Calculated properties

- tetragonal WO3 (P4/ncc): DFT (PBE) energy relative to the Pbcm phase 5.02 meV per atom
- tetragonal NaSH (P4/nmm): PBEsol+D3(BJ) energy relative to the Pbcm phase 34.21 meV per atom